DFT results

We ran r2SCAN on HSE06 geometries on a Re atom occupying a Ti lattice site (ReTi) in antiferrodistortive O₃SrTi (charge +1, spin 1, about C1 symmetry, nucleus: Re with 6 O at 1.91 to 2.00 Å, part of the defect and with the most spin) (remark: transition-metal guests' couplings missed their lab check; some of the distortion may be the host's own; the orbital term is left out, and may be large) and found that its anisotropic ¹⁸⁷Re hyperfine constant b (A∥ = a + 2b) is 94.0 MHz. We ran HSE06 + one-dimensional multiphonon theory on a Hf–vacancy defect pair (HfIn–VGa) in GaInO₄Zn (space group P2/m, #10) (with its cations ordered, on the In site with 6 O neighbours at a mean 2.19 Å, net spin 2 μB at charge 0 and 1 μB at charge -1) (remark: one charge is never the lowest (negative U); from an extrapolated curve; such values missed their lab check badly, and real capture can be far faster) and found that its direct nonradiative multiphonon electron capture cross section at T = 300 K, initial charge state 0 is 2.1e-17 cm², its direct nonradiative multiphonon electron capture cross section at T = 150 K, initial charge state 0 is 8.7e-18 cm², its direct nonradiative multiphonon electron capture cross section at T = 450 K, initial charge state 0 is 3.8e-17 cm², its electron capture coefficient C_n at 300 K by direct multiphonon capture, initial charge state 0 is 4.9e-10 cm³/s and its E_σ for electron capture near 300 K, initial charge state q = 0 is 0.04 eV. We ran r2SCAN+rVV10 on initially clean Pd(111) after adsorption of 7.6 F atoms per nm² (0.79 nm² cell) (remark: a rebuilt layer, which a real surface needn't reach; from a provisional projection; its electronic state is in doubt; r2SCAN+rVV10's magnetism here may be an artefact) and found that its ICOHP prior to modification, averaged over the intact Pd–Pd back bonds of a lifted surface Pd that ends up bound to 4 added F is -0.96 eV and its bond-averaged ICOHP of the back bonds to Pd left intact by the modification (modified surface, outwardly displaced surface Pd bound to 4 added F) is -0.20 eV. We ran ωB97M-V/SMD//B3LYP-D4 on the aqueous cleavage of the Si-O bond of Si(OSiH3)3-OH (a cluster model of SiO2) by water (helped by NH4⁺) (3 further explicit waters, etchant at 1 mol/L, associative path) (remark: this method missed its lab check) and found that its gas-phase electronic contribution to the activation free energy at 25 °C is 62.0 kJ/mol, its continuum solvation contribution to the Gibbs energy of activation at 25 °C is -46.9 kJ/mol, its zero-point component ΔE_ZPE of the Gibbs activation energy at 25 °C is 9.6 kJ/mol, its thermal enthalpy contribution to the Gibbs free energy of activation at 25 °C is -9.2 kJ/mol and its −TΔS‡ at 25 °C is 76.2 kJ/mol. When an O atom (bonded to 3 In and 1 Ga at 1.99 to 2.20 Å) in a-In-Ga-O (cation ratio In:Ga = 3:1) (defect-free, quenched sample 8) is calculated with HSE06 on r2SCAN geometries (remark: such values missed their lab check; a learned potential made the glass), the ¹⁷O C_Q is 2.86 MHz. When the reaction N(surface) + H2O(g) + 1/2 H2(g) → O(surface) + NH3(g) on initially bare NbN(100) in which 1.3 N per nm² have been substituted by O (0.78 nm² cell) is calculated with RPBE//r2SCAN+rVV10 (remark: not checked against measurements; a rebuilt layer, which a real surface needn't reach), the mean reaction energy between zero coverage and this coverage is -0.57 eV. We ran rev-vdW-DF2 on HCOO adsorbed on Rh(111) precovered with 1.9 (EtCp) per nm² (1.57 nm² cell) (remark: this method missed its lab check on clean surfaces) and found that its ΔE_f (vs. H₂O(g), CH₄(g), H₂(g)) is 1.07 eV. When an In atom (bonded to 5 O; 2.99 Å from the defect) at an O vacancy with one H 3.4 Å away (charge -1; as H on metal; the missing O was bonded to 3 In and 1 Zn; the metals nearest to the vacant site are In at 1.7 Å, Zn at 2.0 Å, Zn at 2.2 Å, Zn at 2.7 Å and Zn at 3.0 Å) in a-In-Zn-O (cation ratio In:Zn = 1:3) is calculated with r2SCAN (remark: not checked against measurements; a learned potential made the glass; it may ionize in a larger cell; metals trap two of the electrons, and in HSE06 such forms are almost never as stable as charge +1; without the cell's charged background, about 0.2 eV higher per unit of positive charge; with the core hole its sign may differ), the In 1s XPS binding energy shift (initial-state approximation) referenced to the mean of all In sites in the defect-free film is 0.28 eV and the ΔE_B(In 1s, initial state) with respect to the same site in the defect-free cell is 0.10 eV.